DFT results

Task: estimate the r²SCAN+SOC result for n-type conduction in Sr$_{3}$Zn$_{2}$P$_{4}$ (strontium zinc phosphide) (#12) (remark: The undoped crystal's own electrons and holes change the coefficient by 10 μV/K or more up to 10²⁰ per cm³ at 300 K, up to 10²⁰ at 600 K and up to 10²⁰ at 900 K, and the second set's often at heavier doping and lower temperature too. Those values hang on the overlap, and on giving electrons and holes the same relaxation time. r2SCAN can close a real gap. HSE06 gives these bands a gap of 0.26 eV).
Answer: Seebeck coefficient at 900 K (doping 1e+18 per cm³) -6 μV/K, Seebeck coefficient at 900 K (doping 1e+19 per cm³) -10 μV/K, Seebeck coefficient at 900 K (doping 1e+20 per cm³) -39 μV/K and Seebeck coefficient at 900 K (doping 1e+21 per cm³) -48 μV/K

Q: What does r²SCAN+U give for beta-NiC$_{2}$O$_{4}$ (at a temperature of 600 K)?
A: The lattice thermal conductivity within one 100 nm grain (a) is 5.4 W/(m K), the lattice thermal conductivity within one 100 nm grain (b) is 2.1 W/(m K) and the lattice thermal conductivity within one 100 nm grain (c) is 2.8 W/(m K).

Task: estimate the DFT (r2SCAN) result for La3Ga5SnO14 (P321).
Answer: refractive indices for light polarised (across c) 1.944 and refractive indices for light polarised (along c) 1.958

Q: What does DFT (r2SCAN) give for Pr$_{3}$Sb$_{5}$O$_{12}$ (#217) (remark: without LO-TO splitting)?
A: The highest zone-center phonon is 685 cm⁻¹.

Task: estimate the r²SCAN+SOC result for valence-band holes in SiC (#186).
Answer: Seebeck coefficient at 600 K (doping 1e+21 per cm³) 121 μV/K

Q: What does r²SCAN+rVV10 and r²SCAN give for TlSbP$_{2}$Se$_{6}$ (#4)?
A: The strongest infrared line is 506 cm-1, the strongest infrared line's intensity is 354 km/mol, the total infrared intensity is 2356 km/mol and the highest polar longitudinal frequency is 514 cm-1.

Q: What does r²SCAN+SOC give for n-type conduction in ordered ZnTe$_{0.25}$Se$_{0.75}$ (#215)?
A: The Seebeck coefficient at 300 K (doping 1e+18 per cm³) is -238 μV/K, the Seebeck coefficient at 300 K (doping 1e+19 per cm³) is -85 μV/K and the Seebeck coefficient at 300 K (doping 1e+20 per cm³) is -24 μV/K.

Q: What does DFT (r2SCAN) give for Mg3PtO2(BO3)2 (C2/m)?
A: The formation energy is -2.4 eV per atom.

Q: What does DFT (r2SCAN) give for n = 3 Ruddlesden–Popper Sr$_{4}$Ti$_{3}$O$_{10}$?
A: The mean on site force constant (Sr) is 108 N/m, the mean on site force constant (Ti) is 327 N/m and the mean on site force constant (O) is 171 N/m.

Task: estimate the HSE06+SOC result for n-type conduction in perovskite CaSnO$_{3}$.
Answer: highest power factor over relaxation time (300 K) 2.6 ×10¹⁰ W/(m K² s), highest power factor over relaxation time (600 K) 7.2 ×10¹⁰ W/(m K² s) and highest power factor over relaxation time (900 K) 13 ×10¹⁰ W/(m K² s)

Q: What does DFT (r2SCAN) give for CaBiGaB$_{2}$O$_{7}$ (#35)?
A: The electronic permittivity is 3.91, the ionic permittivity is 16.4, the refractive index is 1.98, the birefringence is 0.079, the reflectance below the gap is 0.108 and the electronic polarisability is 15.5 Å³ per formula unit.

Task: estimate the r²SCAN+U result for MgNiCo$_{3}$O$_{8}$ (magnesium nickel cobalt oxide) (#166) (at a temperature of 600 K).
Answer: cubic forces at classical thermal displacements percent of harmonic 19, four phonon percent of heat carrying phonons scattering 6 and tunnelling percent of conductivity 6